Q: What does PET-OMat-S (machine-learned potential) give for Mn₄Fe₂PtNi₃ [P4mm, No. 99] (remark: without LO-TO splitting)?
A: The top zone-centre optical mode is 277 1/cm.

Task: estimate the PET-OMat-S (machine-learned potential) result for NiAgIn₂ [Imm2, No. 44] (remark: without LO-TO splitting).
Answer: top zone-centre optical mode 215 1/cm

Task: estimate the PET-OMAD-S (machine-learned potential) result for Zr₃PtN [Cmcm, No. 63] (remark: without LO-TO splitting).
Answer: top zone-centre optical mode 497 1/cm

Q: What does SevenNet-l3i5 (machine-learned potential) give for Hf₆GaBi₂ [P6̄2m, No. 189] (remark: doubtful: it relaxed to a cell whose proportions differ from the given one's by over 8%; without LO-TO splitting)?
A: The top zone-centre optical mode is 242 1/cm.

Q: What does PET-OMat-S+D3(BJ) (machine-learned potential) give for magnesium germanium nitride [P2₁/c, No. 14] (remark: without LO-TO splitting)?
A: The top zone-centre optical mode is 798 1/cm.

Q: What does PBEsol give for Pd2Cu3Ga8 [Cmmm] (remark: without LO-TO splitting)?
A: The top zone-centre optical mode is 236 1/cm.

Task: estimate the PBEsol result for CaRh₂GeP [I4mm, No. 107] (remark: without LO-TO splitting).
Answer: top zone-centre optical mode 370 1/cm

Q: What does PBEsol give for NbIr₄Al₅ [P4/mmm, No. 123] (remark: without LO-TO splitting)?
A: The top zone-centre optical mode is 445 1/cm.

Task: estimate the PET-OMat-S (machine-learned potential) result for MoNiAu₂ [P4mm, No. 99] (remark: without LO-TO splitting).
Answer: top zone-centre optical mode 237 1/cm

Q: What does MACE-MPA-0 (machine-learned potential) give for K₂HgSeTe [P2₁/m, No. 11] (remark: without LO-TO splitting)?
A: The top zone-centre optical mode is 189 1/cm.

Q: What does PBEsol give for NbMoN [P4/nmm, No. 129] (remark: without LO-TO splitting)?
A: The top zone-centre optical mode is 591 1/cm.

Task: estimate the PBEsol result for ScCoBN [P4/nmm, No. 129] (remark: without LO-TO splitting).
Answer: top zone-centre optical mode 1031 1/cm